Computed values

IO<sub>5</sub>Sr<sub>2</sub> (C2) by r2SCAN meta-GGA => unit-cell parameter a 10.81 Å, b-axis lattice constant 4.818 Å, c-axis length 6.756 Å, density 4.321 g cm⁻³, avg. NN distance r<sub>NN</sub> 2.039 Å, cell angle beta (conventional cell) 123.4 °
Cd<sub>2</sub>Hg<sub>3</sub>Zn<sub>2</sub>Te<sub>7</sub> (cadmium mercury zinc telluride) (P1), gold atom occupying a mercury lattice site (site 3 of 3), 1 in 6 by HSE06 hybrid DFT => calculated maximum gap around the Fermi energy 0.688 eV, calculated ε(lowest unoccupied) − ε(highest occupied) 0.000 eV
O<sub>8</sub>SiTi<sub>2</sub>Zr (Cmmm), neutral oxygen vacancy defect (next to 1 Si and 2 Ti), 48-atom cell by r2SCAN meta-GGA (remark: doubtful) => maximum spin magnetic moment on a single atom 0.360 Bohr magnetons
ZnGaAlO<sub>4</sub> (zinc gallium aluminum oxide) (Imma) by GGA-PBEsol => unit-cell parameter a 5.774 Å, b-axis lattice constant 5.849 Å, c-axis length 8.243 Å, density 5.394 g cm⁻³, avg. NN distance r<sub>NN</sub> 1.937 Å, average distance from Zn to its 4 nearest neighbors 1.964 Å
YSc<sub>6</sub>N<sub>7</sub> (yttrium scandium nitride) (Immm), sulfur atom occupying a nitrogen lattice site (site 4 of 4), 1 in 14 by GGA-PBEsol => substitutional energy 0.54 eV
CaLaSe2 (I41/amd) by HSE06 hybrid DFT (remark: doubtful: it includes the strain energy of another functional's geometry) => E<sub>f</sub> -2.15 eV per atom
W<sub>3</sub>MoC<sub>4</sub> (tungsten molybdenum carbide), thin film exposing the (100) face, about 7 Å thick ({11-20} on the underlying hexagonal axes), with Cr for the outermost Mo by DFT-LDA (remark: doubtful) => work function Φ 4.54 eV
Pb<sub>2</sub>CdSnSe<sub>4</sub> (lead cadmium tin selenide) (R3m), (11-20) surface plane, 4.2 Å film by GGA-PBEsol => surface formation energy 0.22 J/m^2
AlPSZn, thin film exposing the (11-20) face, about 13 Å thick (on the ordered crystal's own axes), with As for the outermost P by HSE06 hybrid DFT => calculated band gap 2.54 eV
Mg5ZnGa6 (Immm), (001) surface, 12.7 Å film by HISS (remark: doubtful) => work function Φ 3.89 eV
ScIr<sub>6</sub>Si<sub>4</sub> (scandium iridium silicide) (P-6m2), bismuth atom occupying a silicon lattice site (6-fold site), 1 in 12 by TM (remark: doubtful: it includes the strain energy of another functional's geometry) => substitutional energy 3.97 eV
Hf-Zr-Pd compound Hf<sub>3</sub>ZrPd<sub>2</sub> (P4mm) by LAK => DOS within ~0.4 eV of E<sub>F</sub> 0.623 states/eV per atom